CoRhNi₄Zn₂C₂ (I4/mmm)
functional: rMS-RPBEl
average volume per atom: 10.9 Å³ per atom

LuInCl₆ (C2/m)
functional: rev-vdW-DF2
formation energy from the elements: -1.82 eV per atom

SrPdBr₆ (R3̄)
functional: GGA-PBEsol
formation energy from the elements: -1.04 eV per atom

SrPb4Se4S (Immm), -3% biaxial strain in the (100) plane
functional: HSE06
theoretical smallest direct gap: 1.079 eV
strain energy per atom: 17.84 meV/atom
mean in-plane normal stress in the tension-positive convention: -3.286 GPa

Sn6SiC (P3m1)
functional: PET-MAD-S 1.6 (machine-learned potential)
lowest zone-center optical phonon frequency (negative if imaginary): 25.94 cm⁻¹

MoCrIr₆ (P4/mmm), uniaxially strained by -4.5% along [100], zero transverse strain
functional: MS-PBEl
magnetization M: 0.24 μB/atom

tetragonal rutile vanadium dioxide
functional: PBEsol+DMFT
maximum PM-phase persistent d-shell moment: 0.647 Bohr magnetons
largest instantaneous d-shell magnetic moment: 1.573 Bohr magnetons
quasiparticle mass enhancement: 2.009

Fe₃Ga (Immm)
functional: GGA-PBEsol
magnetization M: 1.65 μB/atom

Pd₈Zn₂P (C2/m)
functional: r²SCAN
average DOS within approximately ±0.4 eV of the Fermi level: 0.421 states/eV per atom

HgSb₂SeSCl₂ (Cm), (100)-plane biaxial strain: +1%
functional: PET-OMat-S (machine-learned potential)
remark: doubtful: it relaxed to a cell whose proportions differ from the given one's by over 8%
average volume per atom: 31.8 Å³ per atom

Mo₃WTi₂C₆ (P3̄m1)
functional: PET-OMAD-S (machine-learned potential)
remark: without LO-TO splitting
highest phonon wavenumber at q = 0 (without LO–TO splitting): 700 cm⁻¹

Pt5Cu (P-6m2)
functional: PET-OMat-S (machine-learned potential)
remark: without LO-TO splitting
highest phonon wavenumber at q = 0 (without LO–TO splitting): 225 cm⁻¹